Simulation summary

crystal; space group; method; harmonic mean of the directional hole effective masses [m0]; largest local spin magnetic moment μ_spin [μ_B]
rhombohedral MnPtH6 (manganese platinum hydride); R-3; LDA+U; 0.453; 4.490